Crystal  Case  Functional  Remark  Lowest harmonic frequency in the band [cm-1]  Harmonic wave number of the uppermost mode in the band [cm-1]
β-Si3N4(0001) with 6.0 NH2/nm² and 6.0 NH/nm²  band of the umbrella of CH3 bonded to O (2 modes per cell) at the reacting site after the step N-H* + SiPh(OMe)3 → N-SiPh(OMe)2* + MeOH, lateral cell size 1.5 nm²  r²SCAN+rVV10  such values missed their lab check in r2SCAN+rVV10; the product may have lower forms  1462  1469
α-cristobalite SiO2(101) with 4.9 single silanols per nm²  band of the Ru-C stretch of CH2 bonded to C and Ru (mixed with the skeletal bend at C bonded to three C and Ru; 2 modes per cell) at the reacting site after the step O-H* + Ru(EtCp)(dmpd) → O-Ru(dmpd)* + EtCpH (dmpd = 2,4-dimethylpentadienyl), 1.6 nm² cell  r²SCAN+rVV10  such values missed their lab check in r2SCAN+rVV10; the product may have lower forms  483  488
otherwise H-covered Si(110)  band of the bend of GeH bonded to Ge and two Si (2 modes per cell) at the reacting site after the step PH3(g) → PH2* + H* (at two bonded surface atoms (bare Ge and bare Ge)), 1.3 nm² cell  r²SCAN+rVV10  the product may have lower forms  568  582
bare (110)-oriented Mo  band of the symmetric stretch of H bonded to Mo and Si (mixed with the antisymmetric stretch of H bonded to Mo and Si; 2 modes per cell) at the reacting site after the step SiH3(NiPr2) → SiH3* + NiPr2*, lateral cell size 1.1 nm²  r²SCAN+rVV10  such values missed their lab check in r2SCAN+rVV10; the product may have lower forms  1529  1539